{"compound": "NaSr2RuO6", "space_group": "P21/c", "system": "neutral Na-on-Sr antisite, 40-atom cell, from the pure elements", "method": "r2SCAN", "formation energy [eV]": 4.45}
{"compound": "Pb1 S2 Se1 Sn2", "space_group": "Cmc2_1, orthorhombic", "system": "(100) face, 11.3 Å thick film", "method": "OFR2", "E_vac − E_CBM [eV]": 3.51}
{"compound": "Ca1 I1 Te1 Tl1", "space_group": "R3m, rhombohedral", "system": "two-dimensional crystal, number of layers: 1", "method": "LDA", "remark": "doubtful", "E_vac − E_CBM [eV]": 3.74}
{"compound": "MgY2HfO6", "space_group": "R3", "system": "Se substituting for O (site 1 of 2), 1 in 24", "method": "r2SCAN", "calculated largest E_g near the Fermi energy [eV]": 4.435, "calculated ε(lowest unoccupied) − ε(highest occupied) [eV]": 4.435}
{"compound": "Ge1 Mg1 Pd1 Pt1", "space_group": "F-43m, cubic", "system": "(110) face, 8.8 Å thick film", "method": "HSE06", "remark": "doubtful: it includes the strain energy of another functional's geometry", "specific surface energy [J/m²]": 0.79}
{"compound": "HfPd2Au", "space_group": "P4/mmm", "method": "MS-B86bl", "electronic DOS in a window of about ±0.4 eV centered on the Fermi energy [states/eV per atom]": 0.324}
{"compound": "Ga1 Mo1 O3", "space_group": "C2/c, monoclinic", "method": "r2SCAN+rVV10", "remark": "not the ground state", "total magnetic moment per atom [μB/atom]": 0.60}
{"compound": "PbSb2O6-type calcium metaantimonate", "space_group": "P-31m, trigonal", "method": "HSE06", "harmonic mean of the directional hole effective masses [m₀]": 3.410}
{"compound": "Pb4 S5 Se2 Sn4 Te1", "space_group": "Pm, monoclinic", "method": "PET-OMat-S (machine-learned potential)", "isotropic aggregate V_S [km s⁻¹]": 1.470, "Θ_D (elastic) [K]": 160.0}
{"compound": "Ge1 Sn1", "space_group": "P6_3/mmc, hexagonal", "method": "r2SCAN", "cell parameter a [Å]": 4.327, "c-axis length [Å]": 14.19, "ρ [g cm⁻³]": 5.522, "⟨d_NN⟩ [Å]": 2.555, "mean bond length at the Ge site for 4-fold coordination [Å]": 2.604}
{"compound": "Cd2 S2 Te3 Zn3", "space_group": "R3m, rhombohedral", "system": "(11-20) face, 6.3 Å thick film", "method": "PET-OMat-S (machine-learned potential)", "specific surface energy [J/m²]": 0.21}
{"compound": "Ge1 Pd3 Pt3 Si2", "space_group": "P3, trigonal", "system": "neutral Pt-on-Pd antisite defect (PtPd), 27-atom simulation cell, with respect to the elemental phases", "method": "PBEsol", "formation energy [eV]": 0.31}